SiClI2* → SiClI* + I* on the Mo/Si-terminated (110) surface of tetragonal MoSi2 by optB88-vdW//rev-vdW-DF2 (remark: not checked against measurements) → reaction energy (each species adsorbed separately) -0.12 eV
HCO on the cymene-covered Ru(0001) surface (0.6 cymene nm⁻²), 1.59 nm² cell, cymene: p-cymene by optB88-vdW//rev-vdW-DF2 (remark: the same calculation in rev-vdW-DF2 missed its lab check on clean surfaces; an adsorbed state may be short-lived; the clean surface's cell may differ in width) → change in adsorption energy from the clean surface (positive if weaker) -0.01 eV
amorphous In-Ga oxide (In:Ga = 2:1), O atom (bonded to 3 In and 1 Ga; 3.63 Å from the defect) at interstitial H (charge -1; as H on metal; nearest metals In at 1.9 Å, In at 2.0 Å, In at 2.3 Å, Ga at 3.2 Å and In at 3.3 Å) by HSE06 on r2SCAN geometries (remark: such values missed their lab check; a learned potential made the glass; usually not the lowest form at this charge) → quadrupole coupling C_Q of ¹⁷O 2.39 MHz
addition of H2O to aqueous [Ru(C3H2O4)(H2O)4] with loss of H⁺ to form [Ru(C3H2O4)(OH)(H2O)4]⁻, ligand, in any protonation state: malonate by PBE0-D3(BJ)/SMD//B3LYP-D4 with 12 explicit outer waters (remark: the same calculation in ωB97M-V/SMD missed its lab check; the method's mean absolute error on like measurements is 2.2 log units) → pKa at 25 °C 12.0
T-phase (P42/nmc) HfO2 (101) film with 6 layers of metal ions and vacuum on both sides, Miller indices referred to the 3.6 × 3.6 × 5.2 Å cell, unpassivated, 1 Y_Hf + 1 H_i per 45 Å² surface cell, dopants in the second cation layer by r2SCAN+rVV10 (remark: not checked against measurements; the doped film is only metastable) → mean change on doping in the bond vectors of cation layer 1 (counted from the face near the dopants) 0.57 Å, mean change on doping in the bond vectors of cation layer 2 (counted from the face near the dopants) 0.37 Å, mean change on doping in the bond vectors of cation layer 3 (counted from the face near the dopants) 0.12 Å, mean change on doping in the bond vectors of cation layer 4 (counted from the face near the dopants) 0.04 Å, mean change on doping in the bond vectors of cation layer 5 (counted from the face near the dopants) 0.01 Å, mean change on doping in the bond vectors of cation layer 6 (counted from the face near the dopants) 0.01 Å
reaction Cu(Me-amd)* → Cu* + Me-amd* on Al-terminated θ-CuAl2(001), Me-amd: N,N'-dimethylacetamidinate by harmonic transition-state theory on rev-vdW-DF2 (remark: this method missed its lab check on barriers; the surface itself rearranges; the saddle has no imaginary mode on a rigid slab) → log10 of the backward rate constant in s⁻¹ (300 °C, per site at unit coverages) 8.0
adsorbate-free W(110), surface W atom (bonded to H and 10 W, and to Si of the adsorbate; 0.1 Å above the adsorbate-free surface's top heavy atom; one of 2 alike) beside the adsorbed product of the step SiH3(NiPr2) → SiH3* + NiPr2*, surface concentration Γ = 0.88 nm⁻² by r2SCAN on r2SCAN+rVV10 geometries (remark: the product may have lower forms) → Bader charge of W (ground state) 0.13 e, Bader charge of W (with the core hole, counting its charge) -0.51 e
splitting of adsorbed H2 into 2 hydrogen adatoms on the (211) surface of iridium precovered with 2.2 ethylcyclopentadienyl ligands per square nanometer, surface cell area 1.82 nm² by RPBE//rev-vdW-DF2 (remark: not checked against measurements) → reaction energy (each species adsorbed separately) -0.97 eV